Calculated properties

## SrSnF6 (space group Fm-3m), (001)-oriented surface, slab thickness = 13.1 Å
HSE06 hybrid DFT results
mean nearest-neighbour (NN) spacing: 2.016 Å
z_max − z_min of the slab's atomic positions: 12.67 Å
shortest nearest-neighbor distance: 1.908 Å

## PdAuAg4 (space group C2/m), (100)-oriented surface, slab thickness = 4.3 Å
r2SCAN meta-GGA results
mean nearest-neighbour (NN) spacing: 2.783 Å
z_max − z_min of the slab's atomic positions: 2.749 Å
shortest nearest-neighbor distance: 2.749 Å

## VRh2Ga (space group I4/mmm), (100) surface, 5.9 Å film
HSE06 hybrid DFT results
remark: doubtful: it includes the strain energy of another functional's geometry
surface formation energy: 2.14 J/m^2

## Sr4AuGa (space group P4/mmm), (110)-oriented surface, slab thickness = 10.9 Å
r2SCAN meta-GGA results
workfunction: 2.62 eV

## Pt7Ag (space group Fm-3m), neutral interstitial hydrogen atom (H_i), Pt-rich environment, 32 atoms per supercell
r2SCAN meta-GGA results
E_f: 0.53 eV

## Zr2Ti2NbN5 (space group R3m), neutral vacancy on the zirconium sublattice (V_Zr) (site 2 of 2), relative to the pure elements, supercell of 40 atoms
r2SCAN meta-GGA results
remark: doubtful: the cells may differ in a second way, such as a distortion that only some of them made, so their differences needn't come from the stated change
E_f: 2.38 eV

## ScInN2 (space group Pmmm)
r2SCAN meta-GGA results
lattice constant a: 3.246 Å
lattice parameter b: 4.585 Å
c: 9.680 Å

## Ba3PbTi2Nb2O12 (space group I4mm)
MACE-MPA-0 (machine-learned potential) results
v_t (polycrystal): 3.370 km s⁻¹
Θ_D (elastic): 466.2 K

## Au6CuInSn8 (space group P-3m1), neutral native copper interstitial (Cu_i), relative to the pure elements, supercell of 48 atoms
PET-OMat-S (machine-learned potential) results
E_f: 0.04 eV

## HfVO4 (space group C2/m), nitrogen atom occupying an oxygen lattice site (N_O) (site 1 of 4), 1 of 24 replaced
HSE12 results
remark: doubtful
theoretical largest energy gap near the Fermi level: 3.803 eV

## Ba3As (space group R-3m), (11-20) surface, 6.9 Å film
MS-PBEl results
remark: doubtful: it includes the strain energy of another functional's geometry
surface formation energy: 0.38 J/m^2

## MgAg2GeO4 (space group I-4)
TASK results
average electron effective mass: 0.36 m_0

## KRbNbBr2I4 (space group C2)
PET-OMAD-S (machine-learned potential) results
volume: 36.0 Å3/atom

## Sr2MnO3F (space group P4/nmm), (100)-oriented surface, slab thickness = 5.7 Å
HSE06 hybrid DFT results
remark: not the ground state
magnetic moment: 0.57 μ_B/atom

## Nb4Cu8Al3Ga (space group I4/mmm)
DFT (PBEsol) results
density of states within about 0.4 eV of the Fermi energy: 0.527 states/eV per atom
energy relative to the composition-weighted average of NbCu2Al and NbCu2Ga in their P4/mmm forms: -1.008 meV per atom

## YAuBi2 (space group P4/mmm), neutral gold-on-bismuth antisite (Au_Bi), relative to the pure elements, supercell of 32 atoms
HSE06 hybrid DFT results
remark: doubtful: it includes the strain energy of another functional's geometry
E_f: -0.22 eV

## LiNi2Cu9 (space group P-3m1)
r2SCAN meta-GGA results
crystal density: 8.570 g/cm3
mean nearest-neighbour (NN) spacing: 2.487 Å
lattice constant a: 5.017 Å
c: 6.188 Å
average nearest-neighbor distance around Li (CN = 12): 2.526 Å
average nearest-neighbor distance around Ni (CN = 12): 2.509 Å

## Bi2SSeTe (space group P2_1/m)
r2SCAN+D3(BJ) results
volume: 30.6 Å3/atom

## Au4InSn2 (space group Pbam), Ag substituting for Au (next to 2 Au, 2 In and 3 Sn), 1 in 16
r2SCAN meta-GGA results
remark: doubtful
density of states within about 0.4 eV of the Fermi energy: 0.295 states/eV per atom

## SrCa3Sn4O12 (space group Pm)
vdW-DF2 results
theoretical largest energy gap near the Fermi level: 2.475 eV
theoretical HOMO-LUMO gap: 2.475 eV

## Cs2MoBr6 (space group Fm-3m), indium atom occupying a molybdenum lattice site (In_Mo), 1 of 4 replaced
r2SCAN meta-GGA results
density of states within about 0.4 eV of the Fermi energy: 0.295 states/eV per atom
spin polarization ratio near the Fermi energy: 90.69 %
total magnetization of the cell: 5 μB
highest spin magnetic moment among all atomic sites: 1.407 μB

## K2CoSnO4 (space group I-4), neutral vacancy on the tin sublattice (V_Sn), simulation box of 32 atoms
TPSSh results
theoretical largest energy gap near the Fermi level: 2.004 eV
theoretical HOMO-LUMO gap: 2.004 eV
total magnetization of the cell: 16 μB
highest spin magnetic moment among all atomic sites: 2.870 μB

## Na3CrO4 (space group I-42m)
DFT (PBEsol) results
v_t (polycrystal): 2.610 km s⁻¹
Θ_D (elastic): 356.4 K

## Sc4IrCu2Al (space group R-3m), Zn substituting for Cu, 1 in 8
r2SCAN meta-GGA results
lattice constant a: 4.628 Å
c: 22.80 Å
⟨d_NN⟩ (dopant site, 14-fold coordination): 3.045 Å
relative change in volume per atom: 0.391 %